BaBi2CaI2O4 (space group No. 38), +3% biaxial strain in the (001) plane by r²SCAN → longest Bi bond length in the first coordination shell 2.265 Å, out-of-plane strain ε⊥ for the (001) orientation -2.934 %
AuBi3Co (space group No. 11), +1% biaxial strain in the (001) plane by r²SCAN → longest Bi bond length in the first coordination shell 3.024 Å, out-of-plane strain ε⊥ for the (001) orientation -1.166 %
Al2BiSbTe4 (space group No. 10), at 1 GPa by r²SCAN → longest Bi bond length in the first coordination shell 3.254 Å, relative volume change -2.288 %
BiInO3 (space group No. 33), +1.5% biaxial strain in the (010) plane, other dimensions held by HSE06 (remark: doubtful: two programs disagree under PBEsol) → longest Bi bond length in the first coordination shell 3.059 Å
BiNbO4 (space group No. 36), +2% biaxial strain in the (001) plane by r²SCAN → longest Bi bond length in the first coordination shell 2.869 Å, out-of-plane strain ε⊥ for the (001) orientation -1.352 %
NaBiHf2O6 (space group Imm2) by HSE06 → longest Bi bond length in the first coordination shell 2.638 Å
AsBi2Sb5Ti4 (space group No. 38), -1.2% biaxial strain in the (010) plane by r²SCAN → longest Bi bond length in the first coordination shell 3.001 Å, out-of-plane strain ε⊥ for the (010) orientation 0.784 %
BiBr3 (space group No. 12), +1% biaxial strain in the (001) plane by r2SCAN+rVV10 → longest Bi bond length in the first coordination shell 2.882 Å, out-of-plane strain ε⊥ for the (001) orientation -0.579 %
AsBiLa3Sb (space group No. 15), at 1 GPa by r²SCAN → longest Bi bond length in the first coordination shell 3.332 Å, relative volume change -1.689 %
α-Bi2O5Se, +1.6% uniaxial strain along [001] by r2SCAN+D3(BJ) → longest Bi bond length in the first coordination shell 2.255 Å, mean lateral strain ε_lat -0.475 %
BaBi2O4 (space group No. 12), at 3 GPa by r2SCAN+D3(BJ) → longest Bi bond length in the first coordination shell 2.305 Å, relative volume change -8.211 %
NiBi2 (space group C2/m), at 0.5 GPa by r²SCAN → longest Bi bond length in the first coordination shell 2.914 Å, relative volume change -1.152 %
AsBa4BiO8 (space group No. 65), +0.75% uniaxial strain along [100] by HSE06 → longest Bi bond length in the first coordination shell 2.312 Å, mean lateral strain ε_lat -0.218 %
KBiO2 (space group C2/c), +1% biaxial strain in the (010) plane by r²SCAN → longest Bi bond length in the first coordination shell 2.353 Å, out-of-plane strain ε⊥ for the (010) orientation -1.060 %
ScBiO3 (space group Cc), +3% biaxial strain in the (100) plane by PBEsol → longest Bi bond length in the first coordination shell 2.516 Å, out-of-plane strain ε⊥ for the (100) orientation -1.740 %
BiInO8Ta2 (space group No. 2), -1.6% biaxial strain in the (001) plane by HSE06 → longest Bi bond length in the first coordination shell 2.841 Å, out-of-plane strain ε⊥ for the (001) orientation 1.509 %
BiFeLa3 (space group No. 160), +2% biaxial strain in the (0001) plane by r²SCAN (remark: doubtful) → longest Bi bond length in the first coordination shell 3.789 Å